r²SCAN+D3(BJ) run on stibnite-type Bi₂S₃, +1.5% biaxial strain in the (100) plane finished: maximum distance from S to its first-shell neighbors = 3.031 Å, out-of-plane strain normal to (100) = -1.341 %
SOGGA run on In₄N₃As [#156], -1.2% uniaxial strain along [0001] finished: lowest optical phonon frequency at Γ (imaginary shown as negative) = 29.55 cm-1
r²SCAN+SOC run on Sr2CoAuN [P4/mmm] finished: electronic DOS in a window of about ±0.2 eV centered on the Fermi energy = 0.428 states/eV per atom
PBEsol run on Ba2LuVO6 [Fm-3m], on the lattice of Ba2ScVO6 finished: computed minimum vertical band gap = 1.648 eV
mBJ run on YSc₂InN₄ [#123] (remark: doubtful) finished: hole eff. mass (directional harmonic avg.) = 0.619 m_0
optB88-vdW run on YTaAs [#139], +2.25% biaxial strain in the (001) plane, other dimensions held finished: electronic DOS in a window of about ±0.2 eV centered on the Fermi energy = 0.671 states/eV per atom, strain energy Es = 17.96 meV per atom, half-trace of the in-plane stress tensor (compression negative) = 5.937 GPa
optB88-vdW run on ZrTiTa4Mo6 [C2/m] (remark: doubtful: it includes the strain energy of another functional's geometry) finished: enthalpy of formation = -0.12 eV/atom
TASK run on In₂Ga₂STe₃ [#156], +3% biaxial strain in the (0001) plane, other dimensions held finished: computed minimum vertical band gap = 0.966 eV
TASK run on CaPb₂Cl₆ [#12] finished: computed energy gap = 5.58 eV
PET-OMat-S (machine-learned potential) run on Ag2GeS2Te [Imm2] (remark: without LO-TO splitting) finished: top zone-centre optical mode = 364 cm-1
PBEsol run on V2WB6 [R-3m] finished: elastic stiffness constant C33 = 495.1 GPa, elastic stiffness constant C44 = 211.1 GPa, Poisson's ratio (Voigt–Reuss–Hill average) = 0.217, polycrystalline P-wave velocity = 8.701 km/s, shear sound speed (polycrystalline) = 5.228 km/s, Debye temperature ΘD from the average sound velocity = 859.7 K
HSE06 run on CrB₃ [#166] finished: enthalpy of formation = 0.00 eV/atom
LDA run on Be₄S₃O [#8] finished: hole eff. mass (directional harmonic avg.) = 0.571 m_0
PBEsol run on FrBe₂BO₃F₂ [#155], -2% biaxial strain in the (0001) plane finished: ε(0) = 5.4
PET-OMAD-S (machine-learned potential) run on Pb4CGe3 [Amm2] finished: G_Hill = 9.58 GPa, E_VRH = 25.39 GPa, Poisson's ratio (Voigt–Reuss–Hill average) = 0.325, polycrystalline P-wave velocity = 2.252 km/s, shear sound speed (polycrystalline) = 1.146 km/s, Debye temperature ΘD from the average sound velocity = 122.9 K
HSE06 run on CaFeOS [#4] finished: max. Γ phonon freq. (computed cell) = 584.6 cm-1